Computed values

- cubic Pt in Fm-3m, free-standing 0.86 nm diameter [100] nanowire, periodic cell of 15 atoms, current parallel to the wire at 300 K, weighted by atomic-sphere projections: PBEsol (remark: another spin state competes; very sensitive to the Fermi level) relative contribution of under-coordinated atoms to the ballistic conductance 82.0 %